Computed values

With PW6B95-D3(BJ)//ωB97X-D3(BJ), we obtain for the post-reactive complex for WO₂Cl₂ + AlI₃ → WO₂ClI + AlClI₂ (ligand exchange, gas phase) (singlet spin state) (remark: not checked against measurements) a ΔH_298 with respect to the isolated reactants of -121.9 kJ/mol.